Calculated properties

wurtzite aluminum nitride (space group P6$_3$mc, hexagonal), Ga-vacancy pair (Ga$_{Al}$–v$_{Al}$), charge 0, spin 3/2, about Cs symmetry, nucleus: N with 2 Al at 1.86 Å and 1 Ga at 1.92 Å, 3.44 Å from the atom with the most spin by HSE06 => isotropic hyperfine parameter A$_{iso}$ of ¹⁴N 11.8 MHz, dipolar hyperfine coupling T of ¹⁴N (A∥ = A$_{iso}$ + 2T) 10.7 MHz, ¹⁴N quadrupole coupling constant e²qQ/h 4.20 MHz, asymmetry of the EFG tensor 0.35, site spin magnetisation (Voronoi-cell integration) 0.697 electrons, atomic s spin population ρ$_s$ (PAW sphere) 0.021 electrons